{"compound": "P6/mmm SrPd5(10-10) on P4mm BaTiO3(100), fit 2", "method": "r2SCAN+rVV10", "smallest cross-interface atomic separation [Å]": 2.13, "interfacial dipole energy [eV]": -1.29}
{"compound": "BaAl2O4(0001) with a Si(111) overlayer", "method": "r2SCAN+rVV10", "smallest cross-interface atomic separation [Å]": 1.75}
{"compound": "KCl(100) with a Ta4N5(001) overlayer", "method": "r2SCAN+rVV10", "smallest cross-interface atomic separation [Å]": 2.83, "interfacial dipole energy [eV]": 1.04}
{"compound": "P42/nmc Nb4O5(100) on Pn-3m Ag2O(110)", "method": "r2SCAN+rVV10", "smallest cross-interface atomic separation [Å]": 1.86, "interfacial dipole energy [eV]": -0.00169}
{"compound": "CuBSe2(101) with an YZn(110) overlayer, fit 2", "method": "r2SCAN+rVV10", "smallest cross-interface atomic separation [Å]": 2.38, "interfacial dipole energy [eV]": -0.715}
{"compound": "Fm-3m RaF2(111) on Fd-3m Si(111)", "method": "r2SCAN+rVV10", "smallest cross-interface atomic separation [Å]": 1.66}
{"compound": "P-3m1 Co2AlSi2(11-20) on I-42d ZnGeP2(110)", "method": "r2SCAN+rVV10", "smallest cross-interface atomic separation [Å]": 2.24, "interfacial dipole energy [eV]": 0.133}
{"compound": "Fm-3m Au(111) on Pnna GeAsSe(001)", "method": "r2SCAN+rVV10", "smallest cross-interface atomic separation [Å]": 2.67, "interfacial dipole energy [eV]": 0.831}
{"compound": "PtO2(110) with a Na(100) overlayer", "method": "r2SCAN+rVV10", "smallest cross-interface atomic separation [Å]": 2.17, "interfacial dipole energy [eV]": -4.70}
{"compound": "ScPtSb(110) with a Sn(100) overlayer", "method": "r2SCAN+rVV10", "smallest cross-interface atomic separation [Å]": 2.68, "interfacial dipole energy [eV]": 0.0407}
{"compound": "Cmcm ScSi(010) on I-42d CuAlSe2(110)", "method": "r2SCAN+rVV10", "smallest cross-interface atomic separation [Å]": 2.24, "interfacial dipole energy [eV]": -2.10}
{"compound": "SrAs(10-10) with a Hf5Al3N(10-11) overlayer", "method": "r2SCAN+rVV10", "smallest cross-interface atomic separation [Å]": 2.59, "interfacial dipole energy [eV]": 0.889}
{"compound": "CdZnTe2(100) [zincblende (110)] with a Pt2Si(112) overlayer", "method": "r2SCAN+rVV10", "smallest cross-interface atomic separation [Å]": 2.66, "interfacial dipole energy [eV]": 0.792}
{"compound": "PbS(100) with a Mo3Ge(100) overlayer", "method": "r2SCAN+rVV10", "smallest cross-interface atomic separation [Å]": 2.39, "interfacial dipole energy [eV]": 0.0574}
{"compound": "LiF(100) with a Ti(10-11) overlayer", "method": "r2SCAN+rVV10", "smallest cross-interface atomic separation [Å]": 2.12, "interfacial dipole energy [eV]": 2.10}
{"compound": "I41/amd Sn(110) on Cm B4C(010)", "method": "r2SCAN+rVV10", "smallest cross-interface atomic separation [Å]": 2.23}
{"compound": "Fm-3m MgS(100) on Fd-3m MgAl2O4(100)", "method": "r2SCAN+rVV10", "smallest cross-interface atomic separation [Å]": 1.94}
{"compound": "Si(111) with a BaAu2P4(011) overlayer", "method": "r2SCAN+rVV10", "smallest cross-interface atomic separation [Å]": 2.23}
{"compound": "ThO2(111) with a LaGa2(0001) overlayer", "method": "r2SCAN+rVV10", "smallest cross-interface atomic separation [Å]": 2.04, "interfacial dipole energy [eV]": 1.41}
{"compound": "YOF(01-12) with a 1T'-MoTe2(001) overlayer", "method": "r2SCAN+rVV10", "smallest cross-interface atomic separation [Å]": 3.23, "interfacial dipole energy [eV]": -0.0503}
{"compound": "Cu2HgSiS4(010) with a Pt(111) overlayer", "method": "r2SCAN+rVV10", "smallest cross-interface atomic separation [Å]": 2.29, "interfacial dipole energy [eV]": 0.678}
{"compound": "BiI3(0001) with a Re(0001) overlayer", "method": "r2SCAN+rVV10", "smallest cross-interface atomic separation [Å]": 2.77}
{"compound": "cubic CdSe(110) with a TaSb2(20-1) overlayer", "method": "r2SCAN+rVV10", "smallest cross-interface atomic separation [Å]": 2.76, "interfacial dipole energy [eV]": 0.0358}
{"compound": "GeAsSe(001) with a Co2Si(100) overlayer", "method": "r2SCAN+rVV10", "smallest cross-interface atomic separation [Å]": 2.20, "interfacial dipole energy [eV]": -0.954}